Computed values

crystal  symmetry  system  functional  density of states within about 0.4 eV of the Fermi energy [states/eV per atom]
Nb2CuZn3  P63/mmc  Al substituting for Zn, 1 in 18  HSE03  0.682
orthorhombic TiRuBi₂O₈  Amm2, no. 38  -  LDA  0.386
HfNbIn  I4mm  neutral Hf-on-In antisite, 27-atom cell  r2SCAN  0.888
orthorhombic Zr₃Ni₄Si₄  Immm, no. 71  hafnium incorporated on the zirconium sublattice (12-fold site), substituted fraction x = 1/9  r2SCAN  0.373